Simulation summary

Y2RuH2 in I4/mmm, wavelength: 633, thickness: 10
functional: PBE, from the optical spectrum
intraband plasma energy ħω_p: 3.43 eV

monoclinic RbKI₃ in Cm
functional: r2SCAN+rVV10, from the optical spectrum
intraband plasma energy ħω_p: 3.16 eV

hexagonal SrTlIn in P6₃mc, wavelength: 275, thickness: 10
functional: r2SCAN, from the optical spectrum
intraband plasma energy ħω_p: 2.01 eV

Cs2Au in I4/mmm
functional: r2SCAN+rVV10, from the optical spectrum
intraband plasma energy ħω_p: 2.15 eV

tetragonal CaMgCd in P4/nmm, wavelength: 1000, thickness: 10
functional: PBEsol, from the optical spectrum
intraband plasma energy ħω_p: 5.38 eV

Sc2TaAlC2 in P63/mmc
functional: r2SCAN, from the optical spectrum
intraband plasma energy ħω_p: 4.72 eV

tetragonal ThSbTe in P4/nmm
functional: r2SCAN, from the optical spectrum
intraband plasma energy ħω_p: 4.15 eV

trigonal In₂Te in P3̄m1
functional: r2SCAN+rVV10, from the optical spectrum
intraband plasma energy ħω_p: 3.40 eV

trigonal Ba₃SrIr₂ in P3̄m1
functional: r2SCAN, from the optical spectrum
intraband plasma energy ħω_p: 1.74 eV

Ca4Bi3Sb in Pm-3m, wavelength: 550, thickness: 10
functional: r2SCAN, from the optical spectrum
intraband plasma energy ħω_p: 3.64 eV

hexagonal BaPtSb in P6₃/mmc
functional: r2SCAN+rVV10, from the optical spectrum
intraband plasma energy ħω_p: 4.28 eV

rhombohedral Ti₄MoC₅ in R3̄m
functional: r2SCAN, from the optical spectrum
intraband plasma energy ħω_p: 3.73 eV

Zr2PCl2 in R-3m, wavelength: 633, thickness: 10
functional: r2SCAN+rVV10, from the optical spectrum
intraband plasma energy ħω_p: 4.33 eV

orthorhombic Ba₂Bi₃ in Immm
functional: r2SCAN+rVV10, from the optical spectrum
intraband plasma energy ħω_p: 3.72 eV

ThW2SiC in Cmcm
functional: r2SCAN, from the optical spectrum
intraband plasma energy ħω_p: 3.23 eV

YPt2Ga2 in I4/mmm
functional: r2SCAN, from the optical spectrum
intraband plasma energy ħω_p: 6.26 eV

ZrTi2Hg in P42/mmc, wavelength: 633, thickness: 10
functional: PBEsol, from the optical spectrum
intraband plasma energy ħω_p: 3.14 eV

tetragonal SrNi₂Ge₂ in I4/mmm, wavelength: 532, thickness: 10
functional: PBEsol, from the optical spectrum
intraband plasma energy ħω_p: 5.17 eV

YRh4Al6 in P-6m2
functional: r2SCAN, from the optical spectrum
intraband plasma energy ħω_p: 4.24 eV

HfI3 in P63/mcm
functional: r2SCAN+D4, from the optical spectrum
intraband plasma energy ħω_p: 2.30 eV

rhombohedral InSb₂Te in R3̄m
functional: r2SCAN+rVV10, from the optical spectrum
intraband plasma energy ħω_p: 8.41 eV

orthorhombic RuBr₂F in Immm
functional: r2SCAN+rVV10, from the optical spectrum
intraband plasma energy ħω_p: 1.79 eV

cubic LiMgAgIn in F4̄3m
functional: r2SCAN, from the optical spectrum
intraband plasma energy ħω_p: 7.05 eV

B2 ZrCo
functional: r2SCAN, from the optical spectrum
intraband plasma energy ħω_p: 5.12 eV

hexagonal InTaS₂ in P6̄m2, wavelength: 633, thickness: 10
functional: r2SCAN, from the optical spectrum
intraband plasma energy ħω_p: 3.09 eV

hexagonal Mg₅Ga₃ in P6₃/mcm
functional: r2SCAN, from the optical spectrum
intraband plasma energy ħω_p: 5.70 eV

orthorhombic HgTaS₂ in Pbcm, wavelength: 1016, thickness: 10
functional: r2SCAN, from the optical spectrum
intraband plasma energy ħω_p: 3.35 eV

hexagonal Li₂NiN in P6/mmm
functional: r2SCAN+rVV10, from the optical spectrum
intraband plasma energy ħω_p: 4.97 eV

cubic LiPdIn₂ in Fm3̄m
functional: r2SCAN, from the optical spectrum
intraband plasma energy ħω_p: 7.05 eV

hexagonal Ti₂SbP in P6₃/mmc
functional: r2SCAN, from the optical spectrum
intraband plasma energy ħω_p: 2.32 eV

KNa2Bi3 in Pmmm
functional: r2SCAN+rVV10, from the optical spectrum
intraband plasma energy ħω_p: 5.41 eV

tetragonal Na₅Li₂Hg in P4/nmm
functional: r2SCAN, from the optical spectrum
intraband plasma energy ħω_p: 5.25 eV